The (110) face of Ca8Ga2Si (calcium gallium silicide) (C2/m) (film thickness 9.9 Å) was studied in BEEF-vdW, where its electronic DOS in a window of about ±0.2 eV centered on the Fermi energy equals 0.746 states/eV per atom.
intermetallic LaPtInGa2 (P4/nmm) was studied in OFR2, where its electronic DOS in a window of about ±0.2 eV centered on the Fermi energy equals 0.435 states/eV per atom.
Within PBEsol, the (10-10) surface of RhCu5 (R32) (3.8 Å film) is found to have an electronic DOS in a window of about ±0.2 eV centered on the Fermi energy of 0.722 states/eV per atom.
The (100) face of intermetallic HfZrAg (P4/nmm) (film thickness 6.2 Å) was studied in r²SCAN, where its electronic DOS in a window of about ±0.2 eV centered on the Fermi energy equals 1.017 states/eV per atom.
Within r²SCAN, the (110) surface of Ta5Mo (P4/mmm) (6.9 Å film) is found to have an electronic DOS in a window of about ±0.2 eV centered on the Fermi energy of 1.186 states/eV per atom.
The (010) surface of PtAg3 (C2/m) (8.5 Å film) was studied in BEEF-vdW (remark: doubtful), where its electronic DOS in a window of about ±0.2 eV centered on the Fermi energy equals 0.262 states/eV per atom.
A slab cut parallel to the (100) plane of intermetallic Ti2In5 (~10 Å thick) was studied in HSE12s (remark: doubtful: the cells may be in different spin or electronic states, so their differences needn't come from the stated change), where its electronic DOS in a window of about ±0.2 eV centered on the Fermi energy equals 0.614 states/eV per atom.
Within PBEsol, the (010) face of intermetallic Ti3Nb (Amm2) (film thickness 4.7 Å) is found to have an electronic DOS in a window of about ±0.2 eV centered on the Fermi energy of 1.603 states/eV per atom.
Within r²SCAN, the (101) surface of Hf2MnB2 (P4/mbm) (8.7 Å film) is found to have an electronic DOS in a window of about ±0.2 eV centered on the Fermi energy of 0.431 states/eV per atom, a spin polarization near E_F of -7.08 % and a maximum local spin moment of 3.820 Bohr magnetons.
The (010) face of Ti3Se4 (titanium selenide) (C2/m) (film thickness 3.5 Å) was studied in PBEsol, where its electronic DOS in a window of about ±0.2 eV centered on the Fermi energy equals 0.945 states/eV per atom.
Within HSE06, the (111) surface of Ir3Rh (Pm-3m) (8.8 Å film) (remark: doubtful) is found to have an electronic DOS in a window of about ±0.2 eV centered on the Fermi energy of 0.845 states/eV per atom.
Within PBEsol, the (010) face of intermetallic CaLa2Ni4Ga2 (C2/m) (film thickness 8.3 Å) is found to have an electronic DOS in a window of about ±0.2 eV centered on the Fermi energy of 0.853 states/eV per atom.